[DFT-PBEsol] orthorhombic titanium antimonide (Ti5Sb) (Cmmm, #65), (010) slab, 6.5 Å thick film: electronic density of states near the Fermi level (within about 0.2 eV) = 2.101 states/eV per atom
[DFT-PBEsol] Hf-Nb-Ag compound HfNbAg, (100) surface slab, ~8 Å thick: lattice parameter a = 3.381 Å, b-axis lattice constant = 9.622 Å, mean nearest-neighbour distance = 2.785 Å, height difference Δz between the highest and lowest atoms = 6.915 Å
[DFT-HSE06] (110)-oriented double perovskite Ba2HoTaO6 surface, 11.9 Å thick film: max. atomic spin moment m_s = 3.942 Bohr magnetons
[HSE06+D3] trigonal ScAgP2Se6 (P-31c, #163), freestanding sheet, 3-layer stack (remark: doubtful: the cell may not be fully relaxed): ionization potential = 6.3 eV
[DFT-r2SCAN] tetragonal Pt-Au compound Pt3Au (P4/mmm, #123), In-for-Au substitution (In_Au), 25% In-doped: lattice parameter a = 2.806 Å, length of lattice vector c = 8.110 Å, average distance from the dopant site to its 12 nearest neighbors = 2.850 Å, ΔV_atom/V_atom = 0.646 %
[HSE12+SOC] orthorhombic rubidium aluminum sulfide (RbAlS2) (Ama2, #40), (110) slab, 5.2 Å thick film: computed direct band gap = 3.914 eV
[DFT-r2SCAN] rhombohedral Ba-Pd-Au compound Ba4Pd2Au (R-3m, #166): formation energy from the elements = -0.6 eV atom⁻¹
[MACE-MPA-0 (machine-learned potential)] cubic lithium beryllium tin germanide (Li8Be4Sn3Ge) (P-43m, #215): bulk elastic modulus = 49 GPa
[HSE03] (110)-oriented monoclinic Zr8N2O3 surface (C2/m, #12), 5.5 Å thick film: electronic density of states near the Fermi level (within about 0.2 eV) = 0.650 states/eV per atom
[r²SCAN+D3(BJ)] monoclinic Hf2Pt2Se5Te3 (Pm, #6), As-for-Se substitution (As_Se) (site 3 of 5), on 1 of 10 sublattice sites: lattice parameter a = 6.317 Å, b-axis lattice constant = 3.771 Å, length of lattice vector c = 12.44 Å, average distance from the dopant site to its 3 nearest neighbors = 2.621 Å, ΔV_atom/V_atom = -1.601 %
[r²SCAN+SOC] (001)-oriented triclinic Sc2GeTe4 surface (P-1, #2), 6.4 Å thick film (remark: doubtful: it includes the strain energy of another functional's geometry): γ_surf = 0.6 J m⁻²
[OFR2] orthorhombic Zr-Cu-Ga compound ZrCu6Ga6 (Immm, #71) (remark: doubtful: it includes the strain energy of another functional's geometry): formation energy from the elements = -0.3 eV atom⁻¹
[DFT-PBEsol] orthorhombic Mg-Pt-Al compound MgPt2Al2 (Pmmn, #59): mean atomic volume = 16 A^3/atom
[DFT-HSE06] monoclinic tin silicide (Sn3Si4) (C2/m, #12), neutral Sn monovacancy (V_Sn) (site 3 of 3), calculated in a cell of 42 atoms: electronic density of states near the Fermi level (within about 0.4 eV) = 0.120 states/eV per atom
[WC] hexagonal zirconium osmium boride (ZrOs3B2) (P6/mmm, #191): computed electronic band gap = 0.0 eV
[MACE-MPA-0 (machine-learned potential)] cubic cesium lithium niobium sulfide (CsLi3Nb4S12) (Im-3, #204): ν_VRH = 0.305, v_L (polycrystal) = 4.989 km s⁻¹, speed of sound (shear waves, polycrystal) = 2.641 km s⁻¹, Debye temperature derived from elastic moduli = 320.3 K